DFT results

PBEsol predicts that Ti3In [P4/mmm] (remark: doubtful: the cell is unstable against strain in DFT) has a C11 of 91.36 GPa, a C12 of 140.0 GPa, a C13 of 104.3 GPa, a C33 of 121.9 GPa and a C44 of 73.80 GPa. PBEsol gives rhombohedral CrNaTe2 [R-3m] (keeping the AgCrTe2 lattice) a C11 of 66.64 GPa, a C12 of 29.87 GPa, a C33 of 165.2 GPa, a C44 of -26.03 GPa and a maximum local spin moment of 2.970 Bohr magnetons. PBEsol gives TaAs [P63/mmc] (remark: doubtful: the cell is unstable against strain in DFT) a C11 of 168.5 GPa, a C12 of 191.1 GPa, a C13 of 30.09 GPa, a C33 of 382.2 GPa and a C44 of 6.56 GPa. HSEsol predicts that cubic CaGeIn2 [Fm-3m] (remark: doubtful: the cell is unstable against strain in DFT) has a C11 of 29.20 GPa, a C12 of 51.08 GPa and a C44 of 10.60 GPa.